When CaRb2Cl2I2 (100) (I4/mmm, #139) (film thickness 10.6 Å) is calculated with r²SCAN+SOC (remark: doubtful: it includes the strain energy of another functional's geometry), the specific surface energy is 0.21 J/m².
We ran HISS on MoTaHf2Si2 (110) (Pmc21, #26) (film thickness 9.7 Å) (remark: doubtful: it includes the strain energy of another functional's geometry) and found that its specific surface energy is 3.23 J/m².
When CrW2 (001) (Cmcm, #63) (film thickness 10.9 Å) is calculated with LDA (remark: doubtful: it includes the strain energy of another functional's geometry), the specific surface energy is 3.56 J/m².
When HgPtCs2Br6 (100) (I4/mmm, #139) (film thickness 3.9 Å) is calculated with PET-OMat-S (machine-learned potential), the specific surface energy is 0.09 J/m².
When Cu4ScLa (10-10) (P6/mmm, #191) (film thickness 7.3 Å) is calculated with r²SCAN+rVV10, the specific surface energy is 1.57 J/m².
We ran HSE06 on NiZr2AsP (11-20) (P63/mmc, #194) (film thickness 7.6 Å) (remark: doubtful: it includes the strain energy of another functional's geometry) and found that its specific surface energy is 1.90 J/m².
We ran r2SCAN on the (11-20) surface of RbKCd2As2 (P-3m1) (11.3 Å film) and found that its specific surface energy is 0.48 J/m².
When Cu3Ag7 (010) (Amm2, #38) (film thickness 7.9 Å) is calculated with BEEF-vdW (remark: doubtful: it includes the strain energy of another functional's geometry), the specific surface energy is 0.86 J/m².